DFT results

compound, symmetry, case, method, remark, result
pristine Co(0001), -, "reaction [C2H3O2]* + Ru(EtCp)2 → EtCp* + [C2H3O2]Ru(EtCp)* (Ru(EtCp)2 = bis(ethylcyclopentadienyl)ruthenium) at a full inhibitor layer of acetic acid (bound by AcOH → C2H3O2* + ½ H2; 6.8 per nm²), 1.47 nm² supercell, gas pressure 10 Pa", transition-state theory on r2SCAN+rVV10, "not checked against measurements; a surface atom is drawn up, over an unknown barrier; from a constrained structure, not a true saddle; with estimated vibrations", log10 of the first-order pre-exponential factor for reaction of the adsorbed species in s⁻¹ at 250 °C 13.1; log10(k/s⁻¹) from the adsorbed state at 250 °C -46.1
MgO, Fm-3m, "N on O's site next to a vacancy of Mg, in its lowest form at each charge", HSE06, the supercell may bias an open shell's anisotropy; not checked against measurements, "lowest eigenvalue of the elastic dipole tensor in charge state -2, with the Fermi level at the VBM (positive for lattice expansion) 6.3 eV; middle eigenvalue of the elastic dipole tensor, charge state -2, EF at the valence band maximum (positive for lattice expansion) 8.4 eV; maximum eigenvalue of the elastic dipole tensor Pij for q = -2 and EF = E_VBM (positive = expansive) 8.4 eV"
Si (silicon), -, "complex formed by a vacancy and substitutional Ge (VSi–GeSi), charge -1, spin 3/2, about C3v symmetry, nucleus: Si with 3 Si at 2.36 to 2.37 Å, with the most spin, mean of 3 alike", DD-PBE0 on HSE06 geometries, the ground state is unsure, net spin within the atom's Voronoi cell 0.421 electrons
"NH2/NH-terminated amorphous Si3N4 (4.3 NH2/nm², 4.3 NH/nm²)", -, "reaction [C2H3O2]* + MoOF4 → F* + [C2H3O2]MoOF3 at a full inhibitor layer of acetic acid (bound by AcOH + NH2* → C2H3O2* + NH3; 4.3 per nm²), cell footprint 1.16 nm²", r2SCAN+rVV10, not checked against measurements; its edge-sharing tetrahedra may be unusually reactive; one patch of a glass that a learned potential made; the slab has a lower form, ΔE_rxn (separated reactants → separated products) -0.22 eV
amorphous SiO2 surface bearing 4.1 OH groups per nm², -, "reaction O-H* + MoO2Cl2 → O-MoO2Cl* + HCl at a full inhibitor layer of (3-aminopropyl)triethoxysilane (bound by APTES + H* → SiC7H18NO2* + C2H6O; 1.4 per nm²), 1.45 nm² supercell, gas pressure 10 Pa", transition-state theory on r2SCAN+rVV10, not checked against measurements; an unconfirmed saddle; one patch of a glass that a learned potential made; the separated products may be too high; the slab has a lower form; with estimated vibrations, "lg(r_net / s⁻¹) per site, competing pathways excluded, T = 250 °C -2.1; lg(r_net / s⁻¹) per site, competing pathways excluded, T = 400 °C -1.9; lg(r_net / s⁻¹) per site, competing pathways excluded, T = 550 °C -1.8"
amorphous InGaZnO_x (In/Ga/Zn molar ratio 5/1/3), -, "O atom (bonded to 2 In and 2 Zn; 3.96 Å from the defect) at interstitial H (charge -1; as a hydroxyl; nearest metals Zn at 2.4 Å, In at 2.6 Å, Zn at 2.6 Å, In at 2.7 Å and Zn at 2.9 Å)", r2SCAN, "such values missed their lab check; a learned potential made the glass; it may ionize in a larger cell; metals trap two of the electrons, and in HSE06 such forms are almost never as stable as charge +1; includes a lasting rearrangement of the glass", ¹⁷O C_Q 2.98 MHz; EFG asymmetry parameter η 0.75
bcc Mo(110) / L12 Ni3Si(111) junction, -, "sequence from the lowest layer up, 12:4 near-coincidence of surface cells, strains within 2.5%, 7° rotation between one crystal's close-packed rows and the next's", r2SCAN, an idealized interface, "Mo–Ni3Si interlayer spacing (Mo bottom, Ni3Si top) 2.21 Å; shortest Mo-Si distance between the lower Mo and the upper Ni3Si 2.57 Å; shortest Mo-Ni distance between the lower Mo and the upper Ni3Si 2.52 Å"
gas-phase reaction CoCp(cod) → CoCp + cod, -, "cod: 1,5-cyclooctadiene", a collision-limit estimate on PBE0-D3(BJ), not checked against measurements, "log10(k∞,max/s⁻¹) at 200 °C -6.2; log10(k∞,max/s⁻¹) at 300 °C -1.5; log10(k∞,max/s⁻¹) at 400 °C 1.7"
splitting of a free POI2 molecule into neutral PI2 and O fragments, -, -, B2GP-PLYP-D3(BJ)//ωB97X-D3(BJ), not checked against measurements, bond cleavage energy at 0 K 4.82 eV
the reaction cyclo[C(CH2CH3)(O)CCCHCH]* → cyclo[C(CH2CH3)(O)CCCCH]* + H* on Ru(10-15), -, -, RPBE//rev-vdW-DF2, -, "forward barrier Ea,fwd, referenced to the adsorbed reactant 0.82 eV"
(10-10) facet of LaCl3, -, "reaction La* + Cl* + Hhfac(g) → La(hfac)* + HCl(g) at a top La atom (originally bonded to 8 Cl), simulation cell with a 1.96 nm² cross-section parallel to the surface", RPBE//r2SCAN+rVV10, not checked against measurements, energy change on ligand uptake 0.35 eV
gas-phase dissociative ionization e⁻ + Mo(MeCp)(CO)2 → Mo(MeCp)(CO) + CO⁺ + 2 e⁻, -, -, PBE0-D3(BJ)//ωB97X-D3(BJ), not checked against measurements; a ground state's spin is unsure, thermochemical reaction threshold ΔE(0 K) 16.20 eV
the gas-phase dissociation InH2⁺ → InH⁺ + H, -, -, ωB97M-V//ωB97X-D3(BJ), not checked against measurements, D(0 K) 2.82 eV
gaseous SbH, -, name: antimony monohydride, r2SCAN-D4//ωB97X-D3(BJ), not checked against measurements, ionisation energy (vertical) 8.84 eV; adiabatic ionization energy (AIE) 8.85 eV; VEA 1.21 eV; adiabatic electron affinity (AEA) 1.23 eV; vertical detachment energy of the anion 1.22 eV
ZnO (zinc oxide), -, "complex formed by an O monovacancy and F incorporated on the O sublattice (VO–FO), charge +1, atom: F with 4 Zn at 2.14 to 2.32 Å, part of the defect", PBEsol ΔSCF on r2SCAN geometries, "such values missed their lab check, which had only other elements", ΔEB(F 1s) relative to F_O (q = +1) -0.17 eV
Hf-site Gd at the (011) head-to-tail 90° domain boundary in ferroelectric Pca21 HfO2, -, "b–c twin boundary via (a,c,b), defect with q = -1 at (0, 0, 0) in nonpolar parent coordinates, areal defect density 1/(74 Å²), boundary migrates with O remaining in the same cation tetrahedron", LDA on r2SCAN+rVV10 geometries, not checked against measurements, "ΔE‡ for motion of the undefected domain wall, same area of wall 0.088 eV"
slab of Pca2_1 Hf0.5Zr0.5O2(001) in contact on both sides with the Si face of short-circuited WSi2(001) electrodes, -, "8 cation planes thick, ordered alloy, tetragonal WSi2 strained to fit the film, abrupt single-domain model, polarization counted from cubic fluorite", PBEsol with a finer k-mesh on r2SCAN+rVV10 geometries, the same calculation in r2SCAN+rVV10 missed its lab check; includes any change in the interface's bonding, change in electron barrier height on polarisation reversal (pointing away from the electrode minus towards it) -0.48 eV
CCC(C)O* dissociation into CCO* and C2* on Mo(110), -, -, rev-vdW-DF2, not checked against measurements, "reaction energy relative to isolated adsorbed species, without coadsorbate interactions -0.81 eV"
"calcium-doped tetragonal Hf0.5Zr0.5O2 (P42/nmc), 3.12% of cation sites, with O vacancies on 1.56% (compensating) plus 1.56% (uncompensated) of O sites", -, "zero pressure, one Zr16Hf15CaO62 SQS", HSE06 on r2SCAN+rVV10 geometries, not checked against measurements, "ΔE_HOMO relative to the polar Pca2_1 phase, aligned at the anions 0.29 eV; ΔE_CBM vs polar Pca21 phase (anion alignment) 0.18 eV"
hydroxylated monoclinic ZrO2(-111) slab carrying 4.5 bridging OH groups per square nanometer, -, "band of the antisymmetric Mo-O stretch of O bonded to Mo and Zr (2 modes per cell) at the reacting site after the step O-H* + MoO2Cl2 → O-MoO2Cl* + HCl, cell covering 1.3 square nanometres", PBEsol, "not checked against measurements; the product may have lower forms; rough, from few k-points", per-cell infrared absorption intensity summed over x and y in the surface plane 1100 km/mol
AuCu I, -, -, r2SCAN, not checked against measurements; the lattice has imaginary phonons at 295 K in one or more functionals, spin-summed Fermi surface area 38.4 Å⁻²; Fermi velocity averaged over the Fermi surface 12.4 ×10⁵ m/s; density of states at the Fermi level 0.281 states/(eV atom)
amorphous InGaZnO4 of low density (4.75 g/cm³), -, "O atom (of a hydroxyl; neighbours Ga at 1.81 Å (which has 4 O), Zn at 1.98 Å (4 O); H at 0.966 Å; 0.97 Å from the defect) at interstitial H (charge +1; as a hydroxyl; nearest metals Ga at 2.4 Å, Zn at 2.6 Å, Ga at 3.2 Å, In at 3.2 Å and Ga at 3.4 Å)", LAK ΔSCF on r2SCAN geometries, "a learned potential made the glass; includes a lasting rearrangement of the glass; without the cell's charged background, about 0.2 eV higher per unit of positive charge", O 1s core-level binding energy shift relative to the O average in the defect-free film 1.74 eV
unpassivated clean GaSb(110) surface, -, "reaction Sn (adatom) + Ga (top layer) → Sn (top layer) + Ga (adatom) (an adatom's exchange into the top layer), cell cross-section 1.58 nm² parallel to the surface", transition-state theory on rev-vdW-DF2//r2SCAN+rVV10, not checked against measurements, "log₁₀ of the first-order rate constant for barrier crossing at 400 °C, in s⁻¹ 6.4; log₁₀ of the first-order rate constant for barrier crossing at 550 °C, in s⁻¹ 7.6; log₁₀ of the first-order rate constant for barrier crossing at 700 °C, in s⁻¹ 8.4"
Al3Sc (scandium trialuminide), No. 221, "Mn diffusion via vacancies, Al-site substitutional–vacancy pair, vacancy also on the Al site", r2SCAN, not checked against measurements, solute–vacancy binding energy (positive = attractive) -0.05 eV
gaseous chlorodimethylaluminium dimer ([AlMe2Cl]2), -, "Cl atom (bonded to 2 Al; one of 2 alike), isolated gas-phase molecule", PBEsol ΔSCF on r2SCAN+rVV10 geometries, "its lab check passed, but lacked some of these elements", "Cl 2p3/2 binding energy (referenced to the vacuum level, calibrated to one measured line) 206.03 eV; EB(Cl 2p3/2) − EB(Cl 2p3/2, Cl bonded to H in HCl gas) -1.36 eV"
SiO2-covered Si(001) (model #3), -, O atom (bonded to 2 Si at 1.61 to 1.62 Å with an angle of 136°; 5.3 Å into the amorphous SiO2 from the interface) in a stack, HSE06, one small model of the interface, ground-state IAO charge of O -0.92 e
Si-Cl bond scission by NH3 in the halogen-etched Si model cluster Si(SiH3)3-Cl in water, -, "associative pathway, 3 additional explicit waters, etchant concentration 1 mol/L", ωB97M-V/SMD//B3LYP-D4, "this method missed its lab check; the change with temperature is unreliable; rough, as its top isn't a saddle", Gibbs free energy of activation ΔG‡ at 80 °C for the greatest climb from the reactants or any previously reached minimum 57.3 kJ mol⁻¹; decadic logarithm of the Eyring–Polanyi rate per bond in s⁻¹ at 80 °C with etchant at 1 mol dm⁻³ 4.4
gas-phase reaction Ta(NtBu)(NEtMe)3 → Ta(NtBu)(NHMe)(NEtMe)2 + C2H4, -, -, PBE0-D3(BJ), not checked against measurements, ΔH‡_298K for a single step 271.6 kJ mol⁻¹; entropy of activation at 298 K and 1 bar (one step) 1 J/(mol K)
one K atom on free-standing graphene with a single C vacancy whose 3 rim atoms are replaced by N, -, -, rev-vdW-DF2 on r2SCAN+rVV10 geometries, not checked against measurements; assumes that the spin changes freely, penetration barrier through the sheet from the landing site 8.13 eV
MoOCl* on the Si-terminated hexagonal MoSi2(10-11) surface, -, -, RPBE//rev-vdW-DF2, the same calculation in rev-vdW-DF2 missed its lab check on binding energies, adsorption free energy in the harmonic approximation at 200 °C and 10 Pa -2.37 eV; adsorption free energy in the harmonic approximation at 300 °C and 10 Pa -2.07 eV; adsorption free energy in the harmonic approximation at 400 °C and 10 Pa -1.76 eV
gaseous norbornadiene, -, "name: bicyclo[2.2.1]hepta-2,5-diene", binary-encounter-Bethe (BEB) theory on Hartree-Fock orbitals with an ωB97M-V threshold, not checked against measurements, total ionization cross section at an incident electron energy of 10 eV 0.294 Å²; total ionization cross section at an incident electron energy of 12 eV 0.961 Å²; total ionization cross section at an incident electron energy of 15 eV 2.45 Å²; total ionization cross section at an incident electron energy of 20 eV 5.59 Å²; total ionization cross section at an incident electron energy of 30 eV 10.5 Å²; total ionization cross section at an incident electron energy of 50 eV 14.7 Å²
amorphous In-Ga-O with In:Ga = 3:1, -, "In atom (bonded to 5 O at 2.05 to 2.30 Å), sample 4, generated by quenching, no defect introduced", HSE06 on r2SCAN geometries, "such values missed their lab check, which had only other elements; a learned potential made the glass", C_Q (e²qQ/h) of ¹¹⁵In -157 MHz